{"formula": "neutral B atom interacting with a neutral Nb atom in vacuum", "case": "interaction energy as a fraction of the bare internuclear repulsion, lowest state identified", "xc": "scalar-relativistic r²SCAN", "remark": "not checked against measurements", "screening function at an interatomic distance of 1.5 Å": -0.000152, "screening function at an interatomic distance of 1.6 Å": -0.000861}
{"formula": "amorphous HfO2 with 6.7 OH per nm²", "case": "reaction O-H* + HfCl4 → O-HfCl3* + HCl at a full inhibitor layer of pyrrole (bound by pyrrole + OH* → C4H4N* + H2O; 3.3 per nm²), 1.19 nm² cell", "xc": "optB88-vdW//r²SCAN+rVV10", "remark": "not checked against measurements; from a constrained structure, not a true saddle; one patch of a glass that a learned potential made; the true top may be higher", "transition-state level, with the zero of energy at the separated reactants [eV]": 0.12, "transition-state energy relative to the adsorbed state [eV]": 1.13, "TS energy on the inhibited surface relative to that on the uninhibited surface, each at its best site [eV]": 1.61}
{"formula": "BaTiO₃(001) thin-film capacitor (polar tetragonal P4mm phase) with Rh-terminated RhAl(001) electrodes at zero bias (short circuit)", "case": "16 cation planes thick, ending in TiO2 below and BaO above, CsCl-type RhAl strained to fit the film, abrupt single-domain model, polarized toward the top interface", "xc": "RPBE on r²SCAN+rVV10 geometries", "remark": "not checked against measurements; the electrode is strained by up to 5.7%; a band edge may be pinned at the Fermi level", "internal electric field along the film normal (positive along the polarization) [MV/cm]": 0.5}
{"formula": "bare tungsten(110)", "case": "(cyclopentadienyl)tris(dimethylamido)hafnium adsorbed on a full inhibitor layer of octylphosphonic acid (bound by OctPO3H2 → PC8H18O3* + ½ H2; 5.4 per nm²), surface cell area 1.48 nm², p = 10 Pa", "xc": "transition-state theory on r²SCAN+rVV10", "remark": "not checked against measurements; with estimated vibrations", "log10 θ_mol,eq (fractional, non-reactive) at 250 °C": -10.7}